crystal & symmetry & system & theory & remark & binding energy E$_b$ of the defect pair (negative for attraction) [eV] \\
\hline
Mo6 Ta9 V1 & Cm & long dopant–dopant distance & LDA & doubtful: it includes the strain energy of another functional's geometry & -0.081 \\
HfW2MoSi7As & Cmmm & far pair & WC & doubtful: it includes the strain energy of another functional's geometry & 0.088 \\
I1 Mo2 S1 Se6 Ta2 & Cm & middle dopant pair & MS0 & doubtful: it includes the strain energy of another functional's geometry & 0.174 \\
Be2 Cu4 P1 S7 Sn2 & Ima2 & middle dopant pair & HSE06 & doubtful: it includes the strain energy of another functional's geometry & -0.358 \\
CdCu5As2S6Se2 & P1 & middle pair & PET-OMAD-S (machine-learned potential) & - & 0.039 \\
Bi10 Ge3 Se2 Te21 & P3 & long dopant–dopant distance & HSE06 & doubtful: it includes the strain energy of another functional's geometry & -0.177 \\
CuPd7Ag10 & Cm & middle pair & optB88-vdW & doubtful: it includes the strain energy of another functional's geometry & 0.071 \\
Br3 Cd3 Cl5 Cs3 S1 & Cm & long dopant–dopant distance & r2SCAN & doubtful & -0.198 \\
Al7 Au16 Ge1 & Cmmm & middle dopant pair & HSE06 & doubtful: it includes the strain energy of another functional's geometry & -0.049 \\
Li1 Se8 Sn7 & I4/mmm & long dopant–dopant distance & LDA & doubtful: it includes the strain energy of another functional's geometry & 0.184 \\
C2 Mo5 N6 Ta6 V1 & Cm & pair in the close arrangement & rMS-RPBEl & doubtful: it includes the strain energy of another functional's geometry & -0.765 \\
Al7 Cd1 Co2 Cu4 Ru2 & I4mm & long dopant–dopant distance & MACE-MPA-0 (machine-learned potential) & - & -0.724 \\